Simulation summary

| formula | symmetry | case | theory | remark | surface energy γ [J m⁻²] | experiment |
|---|---|---|---|---|---|---|
| (110) cubic Ba2SrSeO6 surface | Fm-3m | 11.8 Å slab | BLYP | doubtful: it includes the strain energy of another functional's geometry | 1.04 | - |
| MgY2Sc | P4/mmm | (110) surface, 7.4 Å film | optPBE-vdW | - | 1.04 | - |
| (110) chalcopyrite CdSiSb2 surface | - | 9.0 Å slab | WC | doubtful: it includes the strain energy of another functional's geometry | 0.54 | - |
| (100) tetragonal La2Pd2In surface | P4/mbm | 11.7 Å slab | PBEsol | - | 1.26 | - |
| HfNb2TiO8 | Cmm2 | (100) surface, 10.1 Å film | r²SCAN+D3(BJ) | doubtful: it includes the strain energy of another functional's geometry | 1.03 | - |
| AgSn2As3 | Cc | (010) surface, 19.2 Å film | HISS | doubtful: it includes the strain energy of another functional's geometry | 0.53 | - |
| (101) tetragonal Nb4CrSi3 surface | I4/mcm | 6.6 Å slab | PET-OMat-S (machine-learned potential) | - | 2.26 | - |
| Nb2V3Fe | P63/mmc | (10-10) surface, 12.9 Å film | r²SCAN+rVV10 | - | 3.19 | - |
| (100) tetragonal YNi2B2C surface | I4/mmm | 7.0 Å slab | MACE-MPA-0 (machine-learned potential) | - | 1.95 | - |
| (100) tetragonal YCo2Ga2 surface | I4/mmm | 6.0 Å slab | r2SCAN | - | 2.03 | - |
| (100) tetragonal ZnTe surface | P4_2/mnm | 14.8 Å slab | r²SCAN+SOC | doubtful: it includes the strain energy of another functional's geometry | 0.19 | ZnTe (F-43m): surface energy = 0.56 J/m² ((110) face, fracture energy, fracture experiments) |
| (010) orthorhombic Zr4Co surface | Ibam | 12.6 Å slab | HSE06 | doubtful: it includes the strain energy of another functional's geometry | 1.60 | - |
| (010) orthorhombic RbK2Cl3 surface | Immm | 6.4 Å slab | r2SCAN | - | 0.14 | - |
| BaCaAsF | P4/nmm | (100) surface, 9.4 Å film | PBEsol | - | 0.59 | - |
| Pb2CdS3 | Imm2 | (100) surface, 8.4 Å film | PBEsol | - | 0.29 | - |
| (110) tetragonal TaWSi4 surface | P4/mmm | 4.6 Å slab | PET-OMat-S (machine-learned potential) | - | 1.93 | - |
| (100) orthorhombic Mg3Y2Co2 surface | Cmmm | 5.6 Å slab | PET-OMat-S (machine-learned potential) | - | 1.07 | - |
| (10-11) rhombohedral La2AuAl6Ge4 surface | R-3m | 7.3 Å slab | GAM | doubtful: it includes the strain energy of another functional's geometry | 0.70 | - |
| (100) orthorhombic CaMg5Cu2 surface | Immm | 10.2 Å slab | HSE12s | doubtful: it includes the strain energy of another functional's geometry | 0.78 | - |
| (100) monoclinic InGa2Al3P6 surface | C2 | 11.7 Å slab | HSE06 | - | 0.90 | - |
| (100) tetragonal ZrAgAl surface | I4mm | 10.6 Å slab | r2SCAN | - | 1.82 | - |
| (100) orthorhombic Mg3SSe2 surface | Immm | 5.7 Å slab | LDA | doubtful: it includes the strain energy of another functional's geometry | 1.09 | - |
| NbRh8 | I4/mmm | (001) surface, 7.6 Å film | HSE06 | doubtful: it includes the strain energy of another functional's geometry | 2.82 | - |
| (001) tetragonal LaVO4 surface | I4_1/a | 8.9 Å slab | LDA | doubtful: it includes the strain energy of another functional's geometry | 0.83 | - |